Calculated properties

Task: estimate the DFT-r2SCAN result for Ga₇Ag₂Pd₂ in C2/m.
Answer: real relative permittivity (n² − k²) at 633 nm -15 and ε″(633 nm) 30

Q: What does DFT-r2SCAN give for Cu₈Pt₂Rh in C2/m?
A: The real relative permittivity (n² − k²) at 633 nm is -11 and the ε″(633 nm) is 21.

Q: What does DFT-r2SCAN give for Sr4PtAg3 in Pmm2?
A: The real relative permittivity (n² − k²) at 633 nm is -4.7 and the ε″(633 nm) is 11.

Task: estimate the DFT-r2SCAN result for MgCu5 in Cmmm.
Answer: real relative permittivity (n² − k²) at 633 nm -12 and ε″(633 nm) 4.5

Task: estimate the DFT-r2SCAN result for In₂Pd₃Y in P-3m1.
Answer: real relative permittivity (n² − k²) at 633 nm -6.5 and ε″(633 nm) 8.6

Q: What does DFT-r2SCAN give for Sr2Pt6SiAs in R-3m?
A: The real relative permittivity (n² − k²) at 633 nm is 2.1 and the ε″(633 nm) is 17.

Task: estimate the DFT-r2SCAN result for Al₂In₅Hf₄ in P2/m.
Answer: real relative permittivity (n² − k²) at 633 nm 6.0 and ε″(633 nm) 26

Q: What does DFT-r2SCAN give for In₅Hf₆Sb in Cmmm?
A: The real relative permittivity (n² − k²) at 633 nm is 0.61 and the ε″(633 nm) is 21.